First-principles data

According to DFT (r2SCAN), Sc₂Mo₄Al₃C₃ i-MAX phase has an average Bader volume of Sc of 10.9 Å3, an average Bader volume of Mo of 16.5 Å3, an average Bader volume of Al of 16.6 Å3 and an average Bader volume of C of 10.8 Å3.
According to r2SCAN+rVV10, ZnGa₂Te₄ in P4̄2m has an average Bader volume of Zn of 17.0 Å3, an average Bader volume of Ga of 18.2 Å3 and an average Bader volume of Te of 39.0 Å3.
According to DFT (r2SCAN), Hf₂Ru₃In in P4/mmm has an average Bader volume of Hf of 12.6 Å3, an average Bader volume of Ru of 19.8 Å3 and an average Bader volume of In of 15.7 Å3.
According to DFT (r2SCAN), BaPd2Pt in R-3m has an average Bader volume of Ba of 22.9 Å3, an average Bader volume of Pd of 18.9 Å3 and an average Bader volume of Pt of 20.9 Å3.